Calculated properties

vdW-DF2 run on TiVCrMn (P4mm, no. 99) (remark: doubtful: it includes the strain energy of another functional's geometry) finished: enthalpy of formation = -0.07 eV/atom
HSE06 run on RuCoNiAl (I-4m2, no. 119) (remark: doubtful: it includes the strain energy of another functional's geometry) finished: enthalpy of formation = -0.33 eV/atom
PBEsol run on Mg2SiO4 (Fd-3m) finished: enthalpy of formation = -2.85 eV/atom; vs measured: formation enthalpy -2133 kJ/mol (γ, 298 K)
vdW-DF-cx run on BaCa2Zn11 (Immm) finished: enthalpy of formation = -0.22 eV/atom